We ran r2SCAN+rVV10 on PbSi3 (P-4m2) (remark: with most of the surface rearranged) and found that its elongation of the Wulff shape is 1, its equilibrium morphology flatness is 1.09, its Wulff area ratio A_{hkl}/A_total for the dominant form is 57 %, its Wulff-averaged surface energy is 0.83 J/m^2, its formation energy E_f of 5 nm NPs is 0.454 eV per atom and its Wulff crystal sphericity is 0.95.
We ran r2SCAN meta-GGA on Cu2La3Si3 (Cmcm) and found that its elongation of the Wulff shape is 1.1, its equilibrium morphology flatness is 1.13, its Wulff area ratio A_{hkl}/A_total for the dominant form is 25 %, its Wulff-averaged surface energy is 0.98 J/m^2, its formation energy E_f of 5 nm NPs is -0.482 eV per atom and its Wulff crystal sphericity is 0.92.
When Ni2O3 (R-3c) is calculated with r2SCAN meta-GGA, the elongation of the Wulff shape is 1.07, the equilibrium morphology flatness is 1, the Wulff-averaged surface energy is 1.20 J/m^2 and the formation energy E_f of 5 nm NPs is -0.977 eV per atom.
When HfRu2Sc (Fm-3m) is calculated with r2SCAN meta-GGA, the elongation of the Wulff shape is 1, the equilibrium morphology flatness is 1, the Wulff area ratio A_{hkl}/A_total for the dominant form is 47.4 %, the Wulff-averaged surface energy is 2.49 J/m^2, the formation energy E_f of 5 nm NPs is -0.448 eV per atom and the Wulff crystal sphericity is 0.97.
When Bi3Sr5 (P6_3/mcm) is calculated with r2SCAN+rVV10, the elongation of the Wulff shape is 1, the equilibrium morphology flatness is 1.174, the Wulff area ratio A_{hkl}/A_total for the dominant form is 28 %, the Wulff-averaged surface energy is 0.67 J/m^2, the formation energy E_f of 5 nm NPs is -0.899 eV per atom and the Wulff crystal sphericity is 0.96.
When C3Hf4N (R-3m) is calculated with r2SCAN+rVV10, the elongation of the Wulff shape is 1, the equilibrium morphology flatness is 1.01, the Wulff area ratio A_{hkl}/A_total for the dominant form is 97 %, the Wulff-averaged surface energy is 2.11 J/m^2, the formation energy E_f of 5 nm NPs is -1.152 eV per atom and the Wulff crystal sphericity is 0.81.
We ran r2SCAN meta-GGA on La4Ti3O12 (R-3) and found that its elongation of the Wulff shape is 1, its equilibrium morphology flatness is 1.24, its Wulff area ratio A_{hkl}/A_total for the dominant form is 19 %, its Wulff-averaged surface energy is 1.13 J/m^2, its formation energy E_f of 5 nm NPs is -3.537 eV per atom and its Wulff crystal sphericity is 0.948.
When orthorhombic Al6Mn is calculated with r2SCAN meta-GGA, the elongation of the Wulff shape is 1.07, the equilibrium morphology flatness is 1.01, the Wulff-averaged surface energy is 1.26 J/m^2, the formation energy E_f of 5 nm NPs is 0.032 eV per atom and the Wulff crystal sphericity is 0.97.
When Fe3Co5 (Cmmm) is calculated with r2SCAN meta-GGA, the elongation of the Wulff shape is 1.015, the equilibrium morphology flatness is 1, the Wulff-averaged surface energy is 2.63 J/m^2, the formation energy E_f of 5 nm NPs is 0.083 eV per atom and the Wulff crystal sphericity is 0.95.
When Ir2PrZn4 (P4_2/mnm) is calculated with r2SCAN+rVV10, the elongation of the Wulff shape is 1.08, the equilibrium morphology flatness is 1, the Wulff area ratio A_{hkl}/A_total for the dominant form is 45 %, the Wulff-averaged surface energy is 1.54 J/m^2, the formation energy E_f of 5 nm NPs is -0.217 eV per atom and the Wulff crystal sphericity is 0.96.
We ran r2SCAN meta-GGA on CaLa3Pt2 (Pmc2_1) and found that its elongation of the Wulff shape is 1.14, its equilibrium morphology flatness is 1.2, its Wulff area ratio A_{hkl}/A_total for the dominant form is 30 %, its Wulff-averaged surface energy is 0.738 J/m^2, its formation energy E_f of 5 nm NPs is -0.702 eV per atom and its Wulff crystal sphericity is 0.92.
When Si4V3Zr2 (P2_1/c) is calculated with r2SCAN meta-GGA, the elongation of the Wulff shape is 1.02, the equilibrium morphology flatness is 1.08, the Wulff area ratio A_{hkl}/A_total for the dominant form is 19 %, the Wulff-averaged surface energy is 2.29 J/m^2, the formation energy E_f of 5 nm NPs is -0.567 eV per atom and the Wulff crystal sphericity is 0.96.
When HfN4Ta2 (Cmcm) is calculated with r2SCAN meta-GGA, the elongation of the Wulff shape is 1.15, the equilibrium morphology flatness is 1.12, the Wulff area ratio A_{hkl}/A_total for the dominant form is 38.2 %, the Wulff-averaged surface energy is 1.60 J/m^2, the formation energy E_f of 5 nm NPs is -1.291 eV per atom and the Wulff crystal sphericity is 0.90.
We ran r2SCAN meta-GGA on LaO3 (Cmcm) and found that its elongation of the Wulff shape is 1.19, its equilibrium morphology flatness is 2.375, its Wulff area ratio A_{hkl}/A_total for the dominant form is 47 %, its Wulff-averaged surface energy is 0.56 J/m^2, its formation energy E_f of 5 nm NPs is -2.231 eV per atom and its Wulff crystal sphericity is 0.78.
We ran r2SCAN meta-GGA on AgCo2La2 (Cmmm) and found that its elongation of the Wulff shape is 1.02, its equilibrium morphology flatness is 1.391, its Wulff area ratio A_{hkl}/A_total for the dominant form is 20 %, its Wulff-averaged surface energy is 0.96 J/m^2, its formation energy E_f of 5 nm NPs is 0.087 eV per atom and its Wulff crystal sphericity is 0.93.
When Ir3NiO6 (P2/m) is calculated with r2SCAN meta-GGA, the elongation of the Wulff shape is 1.18, the equilibrium morphology flatness is 1.13, the Wulff-averaged surface energy is 1.485 J/m^2 and the formation energy E_f of 5 nm NPs is -0.661 eV per atom.
When C2Sc2W (C2/c) is calculated with r2SCAN meta-GGA, the elongation of the Wulff shape is 1.04, the equilibrium morphology flatness is 1.1, the Wulff area ratio A_{hkl}/A_total for the dominant form is 56 %, the Wulff-averaged surface energy is 1.809 J/m^2, the formation energy E_f of 5 nm NPs is -0.353 eV per atom and the Wulff crystal sphericity is 0.86.
When NaNb6Se2Te6 (P-3) is calculated with r2SCAN+rVV10, the elongation of the Wulff shape is 1.07, the equilibrium morphology flatness is 1, the Wulff area ratio A_{hkl}/A_total for the dominant form is 39 %, the Wulff-averaged surface energy is 0.82 J/m^2, the formation energy E_f of 5 nm NPs is -0.550 eV per atom and the Wulff crystal sphericity is 0.95.
We ran r2SCAN meta-GGA on InNZr3 (Cmcm) and found that its elongation of the Wulff shape is 1.02, its equilibrium morphology flatness is 1.07, its Wulff area ratio A_{hkl}/A_total for the dominant form is 27 %, its Wulff-averaged surface energy is 1.785 J/m^2, its formation energy E_f of 5 nm NPs is -0.799 eV per atom and its Wulff crystal sphericity is 0.95.
We ran r2SCAN meta-GGA on Lu4TiN5 (Immm) and found that its elongation of the Wulff shape is 1.04, its equilibrium morphology flatness is 1.005, its Wulff-averaged surface energy is 1.22 J/m^2, its formation energy E_f of 5 nm NPs is -1.833 eV per atom and its Wulff crystal sphericity is 0.81.
When Cs2MnTe2 (Ibam) is calculated with r2SCAN+rVV10, the elongation of the Wulff shape is 1.76, the equilibrium morphology flatness is 1.23, the Wulff area ratio A_{hkl}/A_total for the dominant form is 34 %, the Wulff-averaged surface energy is 0.26 J/m^2, the formation energy E_f of 5 nm NPs is -1.025 eV per atom and the Wulff crystal sphericity is 0.87.
When O4Sr2Tc (I4/mmm) is calculated with r2SCAN+rVV10, the elongation of the Wulff shape is 1, the equilibrium morphology flatness is 1.3, the Wulff area ratio A_{hkl}/A_total for the dominant form is 42 %, the Wulff-averaged surface energy is 1.23 J/m^2, the formation energy E_f of 5 nm NPs is -2.530 eV per atom and the relative area of the {001} form in the equilibrium morphology is 42.2 %.
When HgPd5Sb (P4/mmm) is calculated with r2SCAN+rVV10, the elongation of the Wulff shape is 1, the equilibrium morphology flatness is 1.07, the Wulff-averaged surface energy is 1.493 J/m^2, the formation energy E_f of 5 nm NPs is -0.128 eV per atom and the Wulff crystal sphericity is 0.97.
We ran r2SCAN meta-GGA on SSeY2 (R3m) and found that its elongation of the Wulff shape is 1.03, its equilibrium morphology flatness is 1, its Wulff area ratio A_{hkl}/A_total for the dominant form is 45 %, its Wulff-averaged surface energy is 0.91 J/m^2, its formation energy E_f of 5 nm NPs is -1.984 eV per atom and its Wulff crystal sphericity is 0.92.
We ran r2SCAN+rVV10 on stannite CuZn2InS4 (I-42m) and found that its elongation of the Wulff shape is 1.06, its equilibrium morphology flatness is 1, its Wulff area ratio A_{hkl}/A_total for the dominant form is 54 %, its Wulff-averaged surface energy is 0.71 J/m^2, its formation energy E_f of 5 nm NPs is -0.683 eV per atom and its Wulff crystal sphericity is 0.926.
We ran r2SCAN meta-GGA on Hf2Co21B6 (Fm-3m) and found that its elongation of the Wulff shape is 1, its equilibrium morphology flatness is 1, its Wulff-averaged surface energy is 2.63 J/m^2, its formation energy E_f of 5 nm NPs is -0.012 eV per atom and its Wulff crystal sphericity is 0.97.
We ran r2SCAN+rVV10 on SmGa2 (P6/mmm) and found that its elongation of the Wulff shape is 1, its equilibrium morphology flatness is 1.08, its Wulff-averaged surface energy is 1.37 J/m^2, its formation energy E_f of 5 nm NPs is -0.587 eV per atom and its Wulff crystal sphericity is 0.92.
When Ba3Hg2O (Cmcm) is calculated with r2SCAN+rVV10, the elongation of the Wulff shape is 1.09, the equilibrium morphology flatness is 1.03, the Wulff-averaged surface energy is 0.52 J/m^2, the formation energy E_f of 5 nm NPs is -1.133 eV per atom and the Wulff crystal sphericity is 0.96.
When Ag2BeSnTe4 (I-42m) is calculated with r2SCAN+rVV10, the elongation of the Wulff shape is 1.06, the equilibrium morphology flatness is 1, the Wulff-averaged surface energy is 0.42 J/m^2, the formation energy E_f of 5 nm NPs is -0.080 eV per atom, the Wulff crystal sphericity is 0.97 and the relative area of the {001} form in the equilibrium morphology is 10.5 %.
When B2 zirconium cobalt is calculated with r2SCAN meta-GGA, the elongation of the Wulff shape is 1, the equilibrium morphology flatness is 1, the Wulff area ratio A_{hkl}/A_total for the dominant form is 61 %, the Wulff-averaged surface energy is 2.086 J/m^2, the formation energy E_f of 5 nm NPs is -0.048 eV per atom and the Wulff crystal sphericity is 0.96.
When GeNi2Zn3 (Fd-3m) is calculated with r2SCAN+rVV10, the elongation of the Wulff shape is 1, the equilibrium morphology flatness is 1, the Wulff-averaged surface energy is 1.618 J/m^2, the formation energy E_f of 5 nm NPs is -0.061 eV per atom and the Wulff crystal sphericity is 0.98.
We ran r2SCAN meta-GGA on KBaAsO4 (Pnma) and found that its elongation of the Wulff shape is 1.03, its equilibrium morphology flatness is 1.202, its Wulff area ratio A_{hkl}/A_total for the dominant form is 33 %, its Wulff-averaged surface energy is 0.55 J/m^2, its formation energy E_f of 5 nm NPs is -2.225 eV per atom and its Wulff crystal sphericity is 0.94.